## wurtzite ZnO (space group P63mc), Ag on Zn's site, charge 0, spin 1/2, about C3v symmetry, nucleus: Zn with 4 O at 1.96 to 2.00 Å, 3.26 Å from the atom with the most spin, mean of 3 alike
DD-PBE0 on HSE06 geometries results
remark: the isotropic part lacks core polarization
isotropic part of the zinc-67 hyperfine coupling: -6.54 MHz
axial hyperfine parameter b(⁶⁷Zn) (where A∥ = a + 2b): -0.67 MHz

## monoclinic IGZO (space group P2/m), Si-for-Ga substitution adjacent to a Li-for-Zn substitution, Ga and Zn ordered in rows, charge +1, spin 1/2, about C1 symmetry, nucleus: Zn with 4 O at 1.97 to 2.03 Å, 2.03 Å from the atom with the most spin
r²SCAN on HSE06 geometries results
remark: the isotropic part lacks core polarization
isotropic part of the zinc-67 hyperfine coupling: -14.5 MHz
axial hyperfine parameter b(⁶⁷Zn) (where A∥ = a + 2b): -1.21 MHz